Calculated properties

RhAl intermetallic [Pm-3m, no. 221], Fe diffusion via vacancies, replacing rhodium, with a rhodium-site vacancy as its partner by r²SCAN → Bader charge of Fe in the lowest-energy configuration -1.40 e, m_Fe, lowest-energy state 0.87 μ_B, ground-state relaxation volume -7.1 Å3, shortest Fe-Al distance in the lowest-energy state 2.52 Å, shortest Fe-Rh distance in the lowest-energy state 2.98 Å
niobium nitride (NbN) [P-6m2, no. 187], Fe diffusion via vacancies, replacing niobium, with a niobium-site vacancy as its partner by r²SCAN → Bader charge on Fe at the saddle point 0.81 e, local magnetic moment on Fe in the transition state 2.80 μ_B, saddle-point relaxation volume -4.8 Å3, closest Fe-N contact in the saddle-point configuration 2.23 Å, closest Fe-Nb contact in the saddle-point configuration 2.82 Å
tantalum nitride (Ta2N) [P-31m, no. 162], Fe_i by r²SCAN → Fe Bader charge -1.14 e, local magnetic moment on Fe 0 μ_B, relaxation volume 11.2 Å3, shortest Fe-Ta interatomic distance 2.29 Å, shortest Fe-N interatomic distance 2.56 Å
molybdenum carbide (Mo2C) [Pbcn, no. 60], Fe_i by r²SCAN → Fe Bader charge -0.13 e, local magnetic moment on Fe 1.88 μ_B, relaxation volume 12.0 Å3, shortest Fe-C interatomic distance 2.21 Å, shortest Fe-Mo interatomic distance 2.33 Å
niobium silicide (NbSi2) [P6222, no. 180], Fe_i by r²SCAN → Fe Bader charge -1.46 e, local magnetic moment on Fe 1.14 μ_B, relaxation volume 13.7 Å3, shortest Fe-Si interatomic distance 2.12 Å, shortest Fe-Nb interatomic distance 2.67 Å
Ru [P63/mmc], cleavage through a sheet of Fe on Ru sites in the (0001) plane, 3.95 Fe per nm² or 1 per 4 primitive cells of the plane, neutral cell, cut between atomic planes 2.13 Å apart, with Fe in the crystal before cleaving by r²SCAN → Fe Bader charge 0.48 e, shortest Fe-Ru interatomic distance 2.631 Å, local magnetic moment on Fe 2.78 μ_B, expansion perpendicular to the sheet -0.07 Å
tantalum nitride (Ta4N5) [I4/m, no. 87], diffusion of interstitial Fe by r²SCAN → Bader charge of Fe in the lowest-energy configuration 1.10 e, m_Fe, lowest-energy state 3.10 μ_B, ground-state relaxation volume 4.3 Å3, shortest Fe-N distance in the lowest-energy state 2.19 Å